Calculated properties

## InGaPSb in Pmm2, No. 25, -2.4% isotropic strain within the (100) plane
GGA-PBEsol results
maximum distance from Sb to its first-shell neighbors: 2.737 Å
strain along the (100) plane normal: 1.805 %